Simulation summary

Crystal; Space group; System; Functional; Remark; Result; experimental value
cubic MgSe4Zn3; P-43m, cubic; -; PBEsol; -; "m_h* (harmonic average over directions) 0.275 m0; polycrystalline shear modulus in the Voigt-Reuss-Hill approximation 23.85 GPa; Hill-averaged Young's modulus 63.25 GPa; ω_max(Γ) of the simulation cell 298.3 cm^-1; energy relative to the composition-weighted average of ZnSe and MgSe in their F-43m forms 12.61 meV/atom; Poisson's ratio (Hill) 0.326"; -
SrCu3; R-3m; -; GAM; -; volume 22 Å^3/atom; -
monoclinic BaIn2O4; P21/m, monoclinic; -; HSE06; -; "polycrystalline shear modulus in the Voigt-Reuss-Hill approximation 43.49 GPa; Hill-averaged Young's modulus 115.3 GPa; Poisson's ratio (Hill) 0.325; polycrystalline longitudinal sound velocity 5.070 km s⁻¹; isotropic aggregate V_S 2.580 km s⁻¹; Debye temperature from elastic wave velocities 344.1 K"; -
orthorhombic Au2MgSe4Si; Pmn21, orthorhombic; -; PBEsol; -; Debye temperature from elastic wave velocities 159.8 K; -
cubic Al2BPt6; Fm-3m, cubic; with the lattice vectors of Rh6Al2B; HSEsol+SOC; -; density of states within about 0.2 eV of the Fermi energy 0.287 states/eV per atom; -
HfZr2; P6/mmm; -1.5% biaxial strain in the (0001) plane, other dimensions held; r²SCAN+SOC; -; "density of states within about 0.2 eV of the Fermi energy 0.679 states/eV per atom; Fermi velocity averaged over the Fermi surface 4.007 10⁵ m/s; energy difference ΔE with respect to the unstrained lattice 8.474 meV/atom; mean biaxial stress (tension positive) -4.113 GPa"; -
cubic Cu3S4Sb; P-43m, cubic; uniaxially strained by +1.2% along [111]; optB88-vdW; -; calculated energy band gap 0.0 eV; unstrained Cu3S4Sb (famatinite, I-42m): band gap 0.74 eV (298 K)
beta-elemental tin; -; -; PBEsol; -; "lowest zone-centre optic mode frequency (negative when imaginary) 43.97 cm^-1; phonon resistivity ρ_ph perpendicular to c at room temperature 8.561 micro-ohm cm; 300 K lattice-scattering resistivity along c 13.73 micro-ohm cm; electron-phonon mass enhancement parameter λ 0.768; electronic mean free path ℓ at room temperature 9.134 nm"; resistivity 9.9 μΩ cm (tetragonal, single crystal, in the basal plane, 293 K), resistivity 13.13 μΩ cm (tetragonal, single crystal, along c, 273 K), electron–phonon coupling constant 0.7
monoclinic BiF2Se2Y; Pm, monoclinic; -; LDA; doubtful: it includes the strain energy of another functional's geometry; energy relative to the composition-weighted average of BiSeF and YSeF in their P3m1 forms -3.345 meV/atom; -
tetragonal Lu2NbO8Ta; I-4, tetragonal; -; PBEsol; -; "m_h* (harmonic average over directions) 1.902 m0; ω_max(Γ) of the simulation cell 797.2 cm^-1"; -
tetragonal Bi2ILaO4; P4/mmm, tetragonal; -; HSE06; doubtful: it includes the strain energy of another functional's geometry; E_f -2.0 eV atom⁻¹; -
AlAu3; Pm-3m; -; HISS; -; lowest zone-centre optic mode frequency (negative when imaginary) 49.83 cm^-1; -
NaAgCd4Ga2Se8; Pm; -; HSE06; -; "mean nearest-neighbour (NN) distance of silver for a coordination number of 4 2.703 Å; mean nearest-neighbour (NN) distance of sodium for a coordination number of 4 2.815 Å"; -
tetragonal AgGaMg2Se4; I-42m, tetragonal; -; PBEsol; -; "stiffness matrix element C13 45.87 GPa; stiffness matrix element C33 62.52 GPa; stiffness matrix element C44 21.84 GPa; Poisson's ratio (Hill) 0.361; polycrystalline longitudinal sound velocity 4.085 km s⁻¹; isotropic aggregate V_S 1.904 km s⁻¹"; -
trigonal AlGa5N2Sb4; P3m1, trigonal; -; PET-OMAD-S (machine-learned potential); -; lowest zone-centre optic mode frequency (negative when imaginary) 21.03 cm^-1; -
Co2Ir2Ni; Cm; -; r²SCAN+rVV10; doubtful: it includes the strain energy of another functional's geometry; energy relative to the composition-weighted average of Ir4Ni and Co4Ni in their I4/m forms 31.54 meV/atom; -
Ti2TaVC4; P2/m; -; WC; -; density of states within about 0.2 eV of the Fermi energy 0.365 states/eV per atom; -
tetragonal IrNiRu; I4mm, tetragonal; -; SevenNet-0 (machine-learned potential); -; "stiffness matrix element C44 103.3 GPa; Poisson's ratio (Hill) 0.410; polycrystalline longitudinal sound velocity 5.168 km s⁻¹; isotropic aggregate V_S 2.022 km s⁻¹; Debye temperature from elastic wave velocities 289.5 K"; -
MgCdZn2O4; P3m1; -; r2SCAN; -; m_h* (harmonic average over directions) 0.752 m0; -
trigonal Cl6HgInTl; P312, trigonal; -; HSE06; -; calculated minimum direct band gap 4.101 eV; -
ZnCd3SSe2Te; Cm; +1% uniaxial strain along [010]; HSE06; -; lowest zone-centre optic mode frequency (negative when imaginary) 35.90 cm^-1; -
rhombohedral Al4CoRu2; R-3m, rhombohedral; -; PBEsol; -; volume 14 Å^3/atom; -
orthorhombic GeSi7W4; Pmm2, orthorhombic; -; HSE06; doubtful: it includes the strain energy of another functional's geometry; E_f -0.3 eV atom⁻¹; -
monoclinic La2O4Sr; C2/m, monoclinic; -; r²SCAN+D3(BJ); -; lowest zone-centre optic mode frequency (negative when imaginary) 38.69 cm^-1; -
tetragonal Ni5RuSn2; I4/mmm, tetragonal; -; PBEsol+SOC; -; calculated energy band gap 0.0 eV; -
Ti2Mg; I4/mmm; -; HSE06; -; "density of states within about 0.2 eV of the Fermi energy 0.344 states/eV per atom; Fermi velocity averaged over the Fermi surface 3.488 10⁵ m/s"; -
cubic LaPdSb; F-43m, cubic; -; PET-OMat-S (machine-learned potential); -; "polycrystalline longitudinal sound velocity 4.015 km s⁻¹; isotropic aggregate V_S 2.157 km s⁻¹; Debye temperature from elastic wave velocities 239.6 K"; -
MnSi2; P4/mmm; -; r2SCAN; without LO-TO splitting; top zone-centre optical mode 510 cm^-1; -
rhombohedral In2PSb; R3m, rhombohedral; -; N12; -; E_f 0.0 eV atom⁻¹; -
tetragonal tungsten digermanide; I4/mmm, tetragonal; under biaxial strain of -1% in the (001) plane; HSE06; -; "density of states within about 0.2 eV of the Fermi energy 0.123 states/eV per atom; energy difference ΔE with respect to the unstrained lattice 4.504 meV/atom; mean biaxial stress (tension positive) -4.782 GPa"; -
RbKMg2Sb2; P4mm; -; vdW-DF-cx; -; volume 33 Å^3/atom; -
Ag3VTe4; P-43m; -; TM; -; calculated minimum direct band gap 0.871 eV; -